We ran r2SCAN on Nb$_{5}$CuSn$_{3}$ (P6$_{3}$/mcm, hexagonal) and found that its ratio of the density of states at the Fermi level to its mean on the fuller side is 0.596 and its mean density of states on the fuller side is 0.84 per eV per atom. When Ni$_{2}$Rh (I4/mmm, tetragonal) is calculated with r²SCAN with spin-orbit coupling in second variation, the orbital moment of the most magnetic atom in r2SCAN is 0.060 μB. When C$_{4}$HN$_{5}$ (P2$_{1}$/c, monoclinic) is calculated with r2SCAN, the electronic permittivity is 2.72. When Mg$_{2}$GaPN$_{4}$ (Pmn2$_{1}$, orthorhombic) is calculated with r²SCAN+rVV10, the formation energy is -1.02 eV/atom. When AgCd2GaTe4 (I-42m) is calculated with HSE06, the computed band gap is 1.41 eV. We ran r2SCAN on Bi$_{2}$TiO$_{5}$ (Cmc2$_{1}$, orthorhombic) and found that its density is 7.30 g/cm³, its energy above competing phases is 13 meV/atom and its cohesive energy is 4.98 eV/atom. We ran r²SCAN+U on Li$_{3}$FeCr$_{2}$O$_{6}$ (C2/m, monoclinic) and found that its density is 4.32 g/cm³ and its energy above competing phases is 9 meV/atom. When a (001)-oriented surface of CaRh$_{5}$P$_{3}$ (Cmcm, orthorhombic) is calculated with r2SCAN, the work function is 3.47 eV. When ScNi$_{3}$Si$_{2}$ (C2/m, monoclinic) is calculated with r2SCAN, the formation energy is -0.76 eV/atom. When Mn5Fe3 (Cmmm) is calculated with r²SCAN+DMFT at 600 K with a fixed double counting, paramagnetic, the paramagnet's gap by DMFT is 0.0 eV, the largest instantaneous local moment along one axis by DMFT is 2.78 μB and the lasting local moment by DMFT is 2.00 μB. As measured, BePo (F-43m) has a density of 7.3 g/cm³ (sphalerite). When zinc-blende beryllium polonide is calculated with r2SCAN, the density is 7.16 g/cm³, the energy above competing phases is -115 meV/atom and the cohesive energy is 3.11 eV/atom. We ran r²SCAN+rVV10 on Mg$_{5}$O$_{4}$(OH)$_{2}$ (P$\bar{3}$m1, trigonal) and found that its volume is 8.7 Å³/atom. We ran r²SCAN+rVV10 on ZrSn4Se6 (C2/m) (no spin) and found that its volume is 29.6 Å³/atom. We ran HSE06 on Ba2O(SO4) (C2/m) and found that its computed least direct gap is 4.98 eV. We ran r2SCAN on YZr$_{5}$O$_{12}$ (P1, triclinic) and found that its shear modulus is 83 GPa and its Young's modulus is 218 GPa. Experimentally, YN (Fm-3m) has a cohesive energy of 1197 kJ/mol, or 6.203 eV per atom (heats of formation). When rock-salt yttrium(III) nitride (Fm$\bar{3}$m, cubic) is calculated with AFQMC on cohesion (with the RPA's size correction), the cohesive energy by AFQMC is 6.50 eV per atom and the share of the cohesive energy that comes from correlation is 37 %.